Computed values

orthorhombic ordered Hf0.5Ti0.5N (Pmma) by r²SCAN -> energy of formation -1.8 eV per atom
Ir2ZnGa (P4/mmm) by r²SCAN+SOC -> energy of formation -0.4 eV per atom
rhombohedral Sr2AuP (R-3m) by MACE-MPA-0 (machine-learned potential) -> bulk modulus 36 GPa
tetragonal ordered MgSn0.5Si0.5N2 (I-42m), under 10 GPa by PET-OMAD-S (machine-learned potential) -> volume 11 Å³ per atom